{"formula": "tychite (Na6Mg2C4O16S)", "xc": "r2SCAN", "2p orbital population per C atom (occupied states)": 1.4, "DOS-weighted average of E − E_VBM over occupied C 2p states [eV]": -5.84, "3p orbital population per S atom (occupied states)": 1.2, "DOS-weighted average of E − E_VBM over occupied S 3p states [eV]": -6.27, "2p orbital population per O atom (occupied states)": 4.9, "DOS-weighted average of E − E_VBM over occupied O 2p states [eV]": -3.00}
{"formula": "Zr6MnCl15", "sg": "Im-3m", "xc": "r2SCAN+rVV10", "3d orbital population per Mn atom (occupied states)": 6.1, "DOS-weighted average of E − E_F over occupied Mn 3d states [eV]": -1.27, "4d orbital population per Zr atom (occupied states)": 2.7, "3p orbital population per Cl atom (occupied states)": 5.4, "DOS-weighted average of E − E_F over occupied Cl 3p states [eV]": -4.14}
{"formula": "NiSc3Si3", "sg": "Pnma", "xc": "r2SCAN", "3d orbital population per Sc atom (occupied states)": 2.0, "DOS-weighted average of E − E_F over occupied Sc 3d states [eV]": -2.01, "3d orbital population per Ni atom (occupied states)": 8.9, "DOS-weighted average of E − E_F over occupied Ni 3d states [eV]": -2.29, "3p orbital population per Si atom (occupied states)": 3.2, "DOS-weighted average of E − E_F over occupied Si 3p states [eV]": -3.22}
{"formula": "Sn2Ga6In", "sg": "C2/m", "xc": "r2SCAN", "5s orbital population per In atom (occupied states)": 1.2, "DOS-weighted average of E − E_F over occupied In 5s states [eV]": -4.71, "5p orbital population per In atom (occupied states)": 1.5, "DOS-weighted average of E − E_F over occupied In 5p states [eV]": -4.15, "4s orbital population per Ga atom (occupied states)": 1.2, "DOS-weighted average of E − E_F over occupied Ga 4s states [eV]": -6.10}
{"formula": "Ag6Zn3In", "sg": "P21/m", "xc": "r2SCAN", "5p orbital population per In atom (occupied states)": 2.7, "DOS-weighted average of E − E_F over occupied In 5p states [eV]": -3.45}
{"formula": "ScLiNaCl5", "sg": "C2/c", "xc": "r2SCAN+rVV10", "3d orbital population per Sc atom (occupied states)": 1.5, "3p orbital population per Cl atom (occupied states)": 5.6, "DOS-weighted average of E − E_VBM over occupied Cl 3p states [eV]": -1.27}
{"formula": "WTa4Ti", "sg": "C2/m", "xc": "r2SCAN", "3d orbital population per Ti atom (occupied states)": 2.8, "DOS-weighted average of E − E_F over occupied Ti 3d states [eV]": -1.34, "5d orbital population per Ta atom (occupied states)": 4.1, "DOS-weighted average of E − E_F over occupied Ta 5d states [eV]": -1.84, "5d orbital population per W atom (occupied states)": 5.1, "DOS-weighted average of E − E_F over occupied W 5d states [eV]": -1.91}
{"formula": "trippkeite (CuAs2O4)", "xc": "r2SCAN", "2p orbital population per O atom (occupied states)": 5.0, "DOS-weighted average of E − E_VBM over occupied O 2p states [eV]": -3.98}
{"formula": "ScNiGe2", "sg": "Immm", "xc": "r2SCAN", "3d orbital population per Sc atom (occupied states)": 1.9, "DOS-weighted average of E − E_F over occupied Sc 3d states [eV]": -2.35, "3d orbital population per Ni atom (occupied states)": 8.9, "DOS-weighted average of E − E_F over occupied Ni 3d states [eV]": -2.67, "4s orbital population per Ge atom (occupied states)": 1.4, "DOS-weighted average of E − E_F over occupied Ge 4s states [eV]": -9.22}
{"formula": "Ni8La3Sr", "sg": "R3m", "xc": "r2SCAN", "5d orbital population per La atom (occupied states)": 2.7, "DOS-weighted average of E − E_F over occupied La 5d states [eV]": -2.68, "4f orbital population per La atom (occupied states)": 0.3, "DOS-weighted average of E − E_F over occupied La 4f states [eV]": -1.85, "3d orbital population per Ni atom (occupied states)": 8.9, "DOS-weighted average of E − E_F over occupied Ni 3d states [eV]": -1.80}
{"formula": "Mg3H5F", "sg": "P2/m", "xc": "r2SCAN", "1s orbital population per H atom (occupied states)": 1.7, "DOS-weighted average of E − E_VBM over occupied H 1s states [eV]": -1.70, "2p orbital population per F atom (occupied states)": 5.9, "DOS-weighted average of E − E_VBM over occupied F 2p states [eV]": -4.90}
{"formula": "CuPd3Mg4", "sg": "R-3m", "xc": "r2SCAN", "4d orbital population per Pd atom (occupied states)": 9.7, "DOS-weighted average of E − E_F over occupied Pd 4d states [eV]": -3.20, "3d orbital population per Cu atom (occupied states)": 9.9, "DOS-weighted average of E − E_F over occupied Cu 3d states [eV]": -3.04}
{"formula": "ScYCTe", "sg": "P-3m1", "xc": "r2SCAN", "4d orbital population per Y atom (occupied states)": 1.9, "3d orbital population per Sc atom (occupied states)": 1.7, "2p orbital population per C atom (occupied states)": 3.5, "DOS-weighted average of E − E_F over occupied C 2p states [eV]": -1.81, "5s orbital population per Te atom (occupied states)": 1.7, "DOS-weighted average of E − E_F over occupied Te 5s states [eV]": -11.61}
{"formula": "C11H19NO", "sg": "P21", "xc": "r2SCAN+rVV10", "2p orbital population per C atom (occupied states)": 2.9, "DOS-weighted average of E − E_VBM over occupied C 2p states [eV]": -4.56, "1s orbital population per H atom (occupied states)": 0.7, "DOS-weighted average of E − E_VBM over occupied H 1s states [eV]": -5.12, "2p orbital population per O atom (occupied states)": 4.8, "DOS-weighted average of E − E_VBM over occupied O 2p states [eV]": -3.33}
{"formula": "KGeH2", "sg": "P1", "xc": "r2SCAN", "3p orbital population per K atom (occupied states)": 6.0, "DOS-weighted average of E − E_VBM over occupied K 3p states [eV]": -14.21, "4s orbital population per Ge atom (occupied states)": 1.5, "DOS-weighted average of E − E_VBM over occupied Ge 4s states [eV]": -7.30, "4p orbital population per Ge atom (occupied states)": 2.9, "DOS-weighted average of E − E_VBM over occupied Ge 4p states [eV]": -2.06}
{"formula": "Ga3Rh4La2Ge", "sg": "P-4m2", "xc": "r2SCAN", "5d orbital population per La atom (occupied states)": 2.0, "DOS-weighted average of E − E_F over occupied La 5d states [eV]": -2.72, "4f orbital population per La atom (occupied states)": 0.2, "DOS-weighted average of E − E_F over occupied La 4f states [eV]": -1.79, "4d orbital population per Rh atom (occupied states)": 8.4, "DOS-weighted average of E − E_F over occupied Rh 4d states [eV]": -2.48}
{"formula": "UTl3Se4", "sg": "P2/c", "xc": "r2SCAN+rVV10", "6s orbital population per Tl atom (occupied states)": 1.9, "DOS-weighted average of E − E_VBM over occupied Tl 6s states [eV]": -4.30, "6p orbital population per Tl atom (occupied states)": 1.0, "6d orbital population per U atom (occupied states)": 2.6, "5f orbital population per U atom (occupied states)": 2.8, "DOS-weighted average of E − E_VBM over occupied U 5f states [eV]": -0.92}
{"formula": "Al3TiC3", "sg": "P63/mmc", "xc": "r2SCAN", "3d orbital population per Ti atom (occupied states)": 2.7, "DOS-weighted average of E − E_F over occupied Ti 3d states [eV]": -3.35, "3p orbital population per Al atom (occupied states)": 1.6, "2p orbital population per C atom (occupied states)": 3.8, "DOS-weighted average of E − E_F over occupied C 2p states [eV]": -4.33}
{"formula": "GaLiCs2F6", "sg": "P-3m1", "xc": "r2SCAN", "5p orbital population per Cs atom (occupied states)": 5.9, "DOS-weighted average of E − E_VBM over occupied Cs 5p states [eV]": -4.08, "4s orbital population per Ga atom (occupied states)": 0.4, "DOS-weighted average of E − E_VBM over occupied Ga 4s states [eV]": -4.33, "4p orbital population per Ga atom (occupied states)": 0.6, "DOS-weighted average of E − E_VBM over occupied Ga 4p states [eV]": -2.52}
{"formula": "SnMnZr", "sg": "P63/mmc", "xc": "r2SCAN", "5p orbital population per Sn atom (occupied states)": 3.3, "DOS-weighted average of E − E_F over occupied Sn 5p states [eV]": -3.12}
{"formula": "C6H4CuN4O2", "sg": "P21/c", "xc": "r2SCAN+rVV10", "3d orbital population per Cu atom (occupied states)": 9.3, "DOS-weighted average of E − E_VBM over occupied Cu 3d states [eV]": -2.22, "2p orbital population per C atom (occupied states)": 2.6, "DOS-weighted average of E − E_VBM over occupied C 2p states [eV]": -5.52, "2p orbital population per O atom (occupied states)": 4.7, "DOS-weighted average of E − E_VBM over occupied O 2p states [eV]": -3.72}
{"formula": "In5La3O12", "sg": "Ia-3d", "xc": "r2SCAN", "5p orbital population per In atom (occupied states)": 0.7, "DOS-weighted average of E − E_VBM over occupied In 5p states [eV]": -2.30, "2p orbital population per O atom (occupied states)": 4.9, "DOS-weighted average of E − E_VBM over occupied O 2p states [eV]": -1.42}
{"formula": "AgRhBa2", "sg": "Amm2", "xc": "r2SCAN", "5p orbital population per Ba atom (occupied states)": 6.0, "DOS-weighted average of E − E_F over occupied Ba 5p states [eV]": -13.79, "4d orbital population per Rh atom (occupied states)": 9.0, "DOS-weighted average of E − E_F over occupied Rh 4d states [eV]": -1.12, "4d orbital population per Ag atom (occupied states)": 9.9, "DOS-weighted average of E − E_F over occupied Ag 4d states [eV]": -4.88}
{"formula": "Nb3ThO9", "sg": "P21/m", "xc": "r2SCAN", "6d orbital population per Th atom (occupied states)": 1.3, "DOS-weighted average of E − E_F over occupied Th 6d states [eV]": -6.52, "5f orbital population per Th atom (occupied states)": 0.6, "DOS-weighted average of E − E_F over occupied Th 5f states [eV]": -5.34, "4d orbital population per Nb atom (occupied states)": 2.6, "DOS-weighted average of E − E_F over occupied Nb 4d states [eV]": -6.37}